1. Ca$_{2}$Pt$_{4}$InAl$_{3}$ [P-4m2]: r2SCAN ρ × λ (worst axis) 27.9 ×10⁻¹⁶ Ω m²
2. Mo$_{2}$NiRh [Pmmn]: r2SCAN ε″ (interband, 3 eV) 32, ε″ (interband, 5 eV) 11